Computed values

AlN(0001), with NH2 on three in four of the top Al atoms and NH3 on the rest, carrying the product of N-H* + Mo(NtBu)2(NMe2)2 → N-Mo(NtBu)2(NMe2)* + HNMe2, reaction Mo(NtBu)2(NMe2)* + H2 → MoH(NtBu)2* + HNMe2, A = 1.00 nm², P = 10 Pa
functional: transition-state theory on r2SCAN+rVV10
remark: not checked against measurements; the polar slab has an unscreened field; the precursor's own reaction is doubtful; the reference surface relaxed to a lower form
log10 kr (reverse reaction, kr in s⁻¹) at 250 °C: 0.4
Arrhenius desorption energy E_des of the gaseous product, T = 250 °C: 0.35 eV
log10 of the frequency factor for desorption of the gaseous product in s⁻¹ at 250 °C: 15.9
decadic logarithm of the rate constant for release of the gaseous product from the surface in s⁻¹ at 250 °C: 12.6
log10 of the reactive uptake coefficient at 250 °C: -18.5